Calculated properties

PBEsol run on fluorite-type CoSi2, (111) slab, 12.3 Å film finished: mean distance to the nearest neighbour = 2.280 Å, distance between the film's outermost nuclei = 10.47 Å, shortest distance between two atoms = 2.267 Å
PET-OMat-S (machine-learned potential) run on NiAs2 (space group Fm-3m, #225) finished: formation energy = -0.12 eV/atom
PBEsol+D3 run on As2Se3 (space group C2/m, #12), two-dimensional (2D) nanosheet, 1 layer finished: theoretical band gap = 0.78 eV [lab value: bulk As2Se3 (amorphous): optical gap = 1.75 eV (approximate)]
PET-MAD-S 1.6 (machine-learned potential) run on RePtS2Te2 (space group Imm2), (110) surface, 15.3 Å film finished: surface energy = 0.46 J/m2
PBEsol run on Y2InN3 (space group I4/mmm, #139), Sn on the In site, 1 in 5 finished: lattice constant a = 3.409 Å, lattice constant c = 14.32 Å, mean distance from the doped site to its 6 nearest neighbours = 2.351 Å, change in volume per atom = 0.486 %
PBEsol run on In2GaP3 (space group I-4m2, #119), Mg on the Ga site, under -1% of biaxial strain in the (001) plane (on the ordered crystal's own axes), 1 in 5 finished: lattice constant a = 4.005 Å, lattice constant c = 17.54 Å, mean distance from the doped site to its 4 nearest neighbours = 2.512 Å, change in volume per atom = 0.530 %
SCAN run on NbVO5 (space group Cm, #8), (010) slab, 5.6 Å film finished: ionization potential = 7.53 eV
PBE run on YSc2N3 (space group Immm, #71), (010) slab, 7.0 Å film finished: ionization potential = 3.34 eV
LDA run on Ni2AsI, slab cut parallel to the (11-20) plane, about 8 Å thick (on the ordered crystal's own axes), with Br for the outermost I finished: density of states within about 0.2 eV of the Fermi level = 0.783 states/eV per atom
PBE run on Pb3Cd2Te5 (space group C2/m, #12), (100) slab, 19.2 Å film (remark: doubtful: it includes the strain energy of another functional's geometry) finished: surface energy = 0.26 J/m2
PBEsol run on Mg3H2Cl4 (space group I4/mmm), (100) surface, 7.3 Å film finished: surface energy = 0.14 J/m2
RPBE run on B1 InN, (001) slab, 4.7 Å film (remark: doubtful) finished: density of states within about 0.2 eV of the Fermi level = 0.133 states/eV per atom
PBE run on Co2PtNi9 (space group P4/mmm, #123), Cu on the Ni site (site 4 of 4), 11.1% Cu finished: density of states within about 0.4 eV of the Fermi level = 1.447 states/eV per atom, spin polarisation near the Fermi level = -64.97 %, net spin moment of the cell = 8.464 μB, largest spin moment on one atom = 1.788 μB
r²SCAN+D3(BJ)-ATM run on Na3WMo2O6 (space group C2/m, #12), (100) slab, 15.2 Å film finished: work function = 3.13 eV
PBE run on Co2Cu (space group P-3m1) finished: density of states within about 0.4 eV of the Fermi level = 0.864 states/eV per atom, spin polarisation near the Fermi level = -58.64 %, largest spin moment on one atom = 1.678 μB
TPSS run on PdNi (space group R-3m, #166), In on the Pd site, 25% In finished: density of states within about 0.4 eV of the Fermi level = 1.157 states/eV per atom, spin polarisation near the Fermi level = -48.50 %, largest spin moment on one atom = 0.573 μB
PBE+D3(BJ) run on ordered MoS0.25Se0.75Te (space group P3m1, #156), Bi on the Te site (site 3 of 4), 1 in 12 (remark: doubtful) finished: net spin moment of the cell = 0.366 μB, largest spin moment on one atom = 0.059 μB
PBEsol run on petříčekite (CuSe2), (100) slab, 5.0 Å film finished: mean distance to the nearest neighbour = 2.361 Å, distance between the film's outermost nuclei = 4.493 Å, shortest distance between two atoms = 2.353 Å
SevenNet-l3i5 (machine-learned potential) run on ordered Na0.5Li0.5GaTe2 (space group I-4, #82), (100) slab, 6.8 Å film finished: surface energy = 0.26 J/m2
PBE+D3(BJ) run on GaS (space group R-3m, #166), Pb on the Ga site, 1 in 14 finished: net spin moment of the cell = 1 μB, largest spin moment on one atom = 0.131 μB
LDA run on graphite (C) (space group P63/mmc, #194), neutral H at an interstitial site, 36-atom cell (remark: doubtful: the moment doesn't fit the electron count, so bands are partly filled on this k-mesh) finished: net spin moment of the cell = 0.567 μB, largest spin moment on one atom = 0.036 μB
PBEsol run on MgHfTiO5 (space group C2/m, #12), La on the Hf site, 1 in 6 finished: net spin moment of the cell = 1 μB, largest spin moment on one atom = 0.400 μB
AM05 run on ordered CdS0.4Se0.2Te0.4 (space group Cm, #8), neutral S-site vacancy (site 2 of 2), 30-atom cell, from the pure elements (remark: doubtful: it includes the strain energy of another functional's geometry) finished: formation energy = 2.53 eV
BLYP run on Ca2Mg2CdCuS6 (space group P31m) finished: theoretical band gap = 0.00 eV
PBEsol run on PtNiGeSi (space group Pmc21, #26), (010) slab, 17.6 Å film finished: work function = 4.77 eV
PBE+D3 run on Na3NO3 (space group I4cm, #108), F on the O site (2-fold site), 8.33% F (remark: doubtful: the cell isn't fully relaxed) finished: net spin moment of the cell = 1 μB, largest spin moment on one atom = 0.591 μB
PBE run on TlSbPF (space group R3m), Ge substituting for Sb, 1 in 7 (remark: doubtful) finished: net spin moment of the cell = 0.407 μB, largest spin moment on one atom = 0.061 μB
LDA run on TiCo2InN (space group P4/mmm, #123) finished: density of states within about 0.4 eV of the Fermi level = 0.959 states/eV per atom, spin polarisation near the Fermi level = -17.57 %, largest spin moment on one atom = 0.883 μB
PBE+D3 run on In2Ga4SeS5, neutral S-site vacancy (site 1 of 5) in a sheet, 36-atom cell, from the pure elements (remark: doubtful: it includes the strain energy of another functional's geometry) finished: formation energy = 3.23 eV
rev-vdW-DF2 run on NbW2S4Se2 (space group Cm, #8), two-dimensional (2D) nanosheet, 1 layer (remark: doubtful: it includes the strain energy of another functional's geometry) finished: formation energy = -0.84 eV/atom
PBEsol run on α-Si3N4, C on the N site (site 1 of 4), 1 in 16 finished: lattice constant a = 7.790 Å, lattice constant c = 5.672 Å, mean distance from the doped site to its 3 nearest neighbours = 1.820 Å, change in volume per atom = 1.425 %
PBE run on ordered Zr0.5Ti0.5O2 (space group P21, #4), (001) slab, 10.3 Å film finished: mean distance to the nearest neighbour = 1.973 Å, distance between the film's outermost nuclei = 9.431 Å, shortest distance between two atoms = 1.861 Å